Hf6C5 (space group C2/m), interstitial Cu by DFT (r2SCAN) → Cu binding energy (one added atom) -2.13 eV, relaxation volume Ω_rel of an interstitial copper atom 10.6 Å3, Δμ_tot of the cell upon incorporation of a single Cu atom 0.00 Bohr magnetons
CuSb (space group Pmma, #51) by r²SCAN+rVV10 → volume 20.4 Å^3/atom
Cd2AuInSe2S2 (space group Cm) by r²SCAN+rVV10 → density 5.96 g/cc, formation energy with respect to competing phases 116 meV atom⁻¹, E_coh 3.11 eV/atom
W2UNa2O10 (space group P-1, #2) by hybrid DFT (HSE06) → computed Eg 4.11 eV